Within DFT (PBEsol), InGa2As2Sb (space group Cm) is found to have a Debye characteristic temperature from elastic data of 256.2 K.
trigonal CaBa2Se3 (space group P-3m1, No. 164) was studied in DFT (PBEsol), where its Debye characteristic temperature from elastic data equals 237.2 K.
Within DFT (PBEsol), orthorhombic ZrHfAs2S2 (space group Imm2, No. 44) is found to have a Debye characteristic temperature from elastic data of 400.5 K.
Within DFT (PBEsol), BeCd2Se3 (space group P3m1) is found to have a Debye characteristic temperature from elastic data of 215.7 K.
rhombohedral GaCuNiLa (space group R3m, No. 160) was studied in hybrid DFT (HSE06), where its Debye characteristic temperature from elastic data equals 267.2 K.
Within DFT (PBEsol), orthorhombic W2Hf2N3 (space group Imm2, No. 44) is found to have a Debye characteristic temperature from elastic data of 434.8 K.
Within DFT (PBEsol), monoclinic Ge3HfO8 (space group P2/m, No. 10) is found to have a Debye characteristic temperature from elastic data of 637.2 K.
InGaB2Sb4 (space group Amm2) was studied in DFT (PBEsol), where its Debye characteristic temperature from elastic data equals 266.4 K.